Q: What does r²SCAN with a full core hole give for an O atom (neighbours Zn at 1.89 Å (which has 3 O), Ga at 1.92 Å (4 O), Ga at 2.13 Å (5 O), In at 2.22 Å (5 O); 1.81 Å from the defect) at an O vacancy (charge +2; the missing O was bonded to 1 In, 1 Ga and 2 Zn; nearest metals Zn at 2.0 Å, Ga at 2.1 Å, Zn at 2.1 Å, In at 2.9 Å and Zn at 3.1 Å) in a-InGaZnO₄ (low density, 4.75 g/cc) (1 eV broadening, energy scale calibrated to ZnO's measured peak) (remark: not checked against measurements; a learned potential made the glass)?
A: The O K-edge XAS peak cross-section (1st of 3 peaks) is 1.30 Mb, the cross section at the 2nd of 3 maxima in the O K-edge NEXAFS is 0.87 Mb and the O K-edge XANES peak cross-section (peak 3 of 3) is 0.47 Mb.